Computed values

Within HSE06, O-site N (site 2 of 5) in SiO2 [Cmc21, No. 36] (1/16 substitution) is found to have a length of lattice vector a of 8.753 Å, a b of 10.25 Å, a c-axis length of 8.759 Å, a mean distance between the dopant and its 2 nearest neighbours of 1.702 Å and a ΔV_atom/V_atom of -0.158 %.
Y5Ru2O12 [C2/m] was studied in HISS (remark: doubtful: differences from other cells or methods may come from unequal k-meshes, smearings or other settings), where its largest local spin magnetic moment μ_spin equals 1.463 μ_B.
Within v2-sregTM, Ga-site Pb in Sr6RhGa2 [P31m, No. 157] (1/6 substitution) is found to have a mean density of states in a window of roughly ±0.4 eV centred on EF of 0.739 states/eV per atom.
Within MS-PBEl, ZrW2Mo3N6 [P312, No. 149] is found to have a formation energy from the elements of -0.36 eV/atom.
Ti2Ru3Sb2 [R3m, No. 160] was studied in HSE06, where its computed width of the largest electronic gap close to EF equals 1.107 eV and its computed highest occupied to lowest unoccupied eigenvalue gap equals 1.107 eV.
Within HSE06, a (10-10) slab of MgPb2S3 [P-3m1, No. 164] (slab thickness = 13.8 Å) is found to have a computed energy gap of 1.59 eV.
Ba3Sr3TiO8 [C2/m, No. 12] was studied in rigid-ion Morse (force field), where its Voigt–Reuss–Hill shear modulus equals 36.87 GPa, its isotropic Young's modulus in the Voigt–Reuss–Hill (VRH) scheme equals 93.07 GPa, its highest Gamma-point phonon wavenumber of the calculated cell equals 588.3 cm^-1, its ν_VRH equals 0.262, its longitudinal sound speed in the polycrystalline material equals 4.792 km s⁻¹ and its speed of sound (shear waves, polycrystal) equals 2.721 km s⁻¹.
As measured, BaTiO3 (P4mm) has a band gap of 3.15 eV. Within DD-RSH-CAM, BaTiO3 [C2221, No. 20] is found to have a computed width of the largest electronic gap close to EF of 4.768 eV and a computed highest occupied to lowest unoccupied eigenvalue gap of 4.768 eV.
A neutral Sr-on-Na antisite defect (site 1 of 2) in Na2SrSnCl6 [R3, No. 146] (simulation box of 30 atoms) was studied in HISS, where its computed width of the largest electronic gap close to EF equals 2.292 eV, its computed highest occupied to lowest unoccupied eigenvalue gap equals 2.086 eV, its total magnetic moment per cell equals 1 μ_B and its largest local spin magnetic moment μ_spin equals 0.402 μ_B.
Within PBEsol, a (100) slab of WCo2Pt [I-4m2, No. 119] (slab thickness = 7.3 Å) is found to have a surface energy of 3.19 J/m².
A neutral Ru vacancy (next to 7 Al, 1 P and 6 Ru) in Ru6Al5P [Immm, No. 71] (24-atom host supercell, chemical potentials taken from the elemental phases) was studied in r2SCAN+D3(BJ)-ATM, where its E_f equals 1.91 eV.
O-site C (next to 2 Ag) in Ba2AgO3 [Immm, No. 71] (1/15 substitution) was studied in r2SCAN, where its mean density of states in a window of roughly ±0.4 eV centred on EF equals 0.247 states/eV per atom.
Zr-site Ta (next to 1 B and 5 N) in Zr5BN4 [I4/m, No. 87] (1/15 substitution) was studied in PET-MAD-S 1.6 (machine-learned potential), where its substitutional energy equals 1.49 eV.
1T-Li2NiO2 was studied in HSE06 (remark: doubtful: two programs disagree under PBEsol), where its computed energy gap equals 4.93 eV.
Within r2SCAN, Y-site La (8-fold site) in Mn5Si3-type Y5Si3 (1/20 substitution) is found to have a mean density of states in a window of roughly ±0.4 eV centred on EF of 0.571 states/eV per atom.
In4Sn3O12 [P1, No. 1] was studied in MVS, where its median optical excitation energy equals 9.556 eV.